DFT results

Crystal & Case & Method & Remark & Energy difference between the substitutional Ru–vacancy pair on Rh sites and the most stable state of Ru there [eV] \\
\hline
Ru diffusion along the coincidence-site-lattice interface between Rh(111) and Al-terminated α-Al$_{2}$O$_{3}$(0001) & matched at 3:1 surface cells, rotated by 30°, Al2O3 strained by -2.2% and -2.2% & r²SCAN & this method missed its lab check; an idealized interface; not relaxed in its magnetic state; the cell's two interfaces act on each other across the thin layer & 1.04 \\